Within DFT-PBEsol, a (110)-oriented zinc silicate phase II surface (film thickness 5.0 Å) is found to have a valence band maximum below the vacuum level of 7.65 eV.